Computed values

## ScMgH4 (space group R-3m)
r2SCAN results
volume per atom: 8.9 Å³ per atom

## TaNaN2 (space group R-3m)
r²SCAN, of the electrons alone, at long wavelengths results
n_max − n_min: 1.107
refractive index: 2.788

## iron(II) titanate (FeTiO3) (space group P-1)
r²SCAN+U results
largest atomic magnetic moment: 3.42 μ_B
magnetic polarization J: 0.00 T
energy change from FM to the most stable non-FM ordering: -3 meV per magnetic atom
observed: FeTiO3 (ilmenite, R-3): ordered moment = 4 μB (for Fe)

## SrNa2SbH (space group I4/mcm)
r²SCAN+rVV10 results
volume per atom: 23.9 Å³ per atom

## NbTe2 (space group R-3m)
r²SCAN+rVV10 results
remark: the magnetic order is undecided
largest atomic magnetic moment: 0.22 μ_B
magnetic polarization J: 0.00 T
magnitude of the spin polarisation P at the Fermi energy: 0.0 %
energy change from FM to the most stable non-FM ordering: -1 meV per magnetic atom

## CuNbB4 (space group R-3m)
r2SCAN results
formation energy from the elements: -0.27 eV/atom

## Li2Th3As2O4 (space group I4/mmm), temperature: 300
r2SCAN results
phonon thermal conductivity κph in the direction where it is highest, from the Boltzmann equation with r2SCAN at 300 K: 10.46 W/(m K)
average lattice thermal conductivity κL at 300 K without isotope scattering (Boltzmann transport equation, r2SCAN): 8.39 W/(m K)
four-phonon contribution to the total scattering rate of heat-carrying phonons at 300 K (BTE, r2SCAN): 6 %
phonon MFP at 50% of cumulative κL at 300 K from the Boltzmann transport equation with r2SCAN: 23.3 nm

## SnBrF (space group Pnma)
HSE06 results
computed energy gap: 3.49 eV

## WNbNa2O5N (space group Pc)
r2SCAN results
ε_inf: 5.54

## BAsO3 (space group Cc)
r2SCAN results
net magnetic moment μ: 0.00 μB per atom

## Cu3Na2CsAs2 (space group R-3m)
r²SCAN+rVV10 results
computed Kane energy parameter of the lowest vertical band-to-band transition: 3.06 eV

## TaIn2S2 (space group R-3m)
vdW-DF-cx results
computed energy gap: 0.00 eV